Calculated properties

Calculations on AlAs2B3N2 (Pmm2, orthorhombic) with HSEsol yield a calculated lowest direct bandgap of 1.621 eV.